Crystal  Symmetry  System  Theory  Remark  Result  experiment
Bi3Sb3Se2Te7  P3m1  I_Te defect (site 3 of 7), 1 in 21  r²SCAN+D3(BJ)-ATM  -  calculated largest Eg near the Fermi energy 0.336 eV; calculated occupied-unoccupied gap 0.000 eV  -
LaSbO4 (lanthanum orthoantimonate)  C2/c  (001) facet, 4.1 Å film  DFT-PBEsol  -  E_vac − E_CBM 3.36 eV  -
HfSc5Ru8In2  P2/m  -  DFT (r2SCAN)  -  E_form -0.52 eV atom⁻¹  -
orthorhombic platinum silicide  Pnma  (001) facet, 11.8 Å film  r²SCAN+rVV10  -  work function Φ 4.90 eV  PtSi (Pnma): work function 5.4 eV (300 K)
ordered InP0.5As0.5  Pmc2_1  (010) facet, 7.3 Å film  hybrid DFT (HSE06)  -  surface formation energy 0.48 J/m^2  -
La2RhAu3Zn4  P-4m2  neutral v_Au defect (4-fold site), 30-atom cell, from the pure elements  MACE-MPA-0 (machine-learned potential)  doubtful: it relaxed to a cell whose proportions differ from the given one's by over 8%  E_f 0.68 eV  -
VSe2  -  As substituting for Se in a sheet, 1 in 24  HISS  -  calculated largest Eg near the Fermi energy 0.593 eV; calculated occupied-unoccupied gap 0.581 eV; total magnetization of the cell 13 μB; largest local spin magnetic moment μ_spin 1.730 μB  -
KScS2  R-3m  (11-20) surface, 5.7 Å film  HISS  -  ionization energy 5.23 eV  -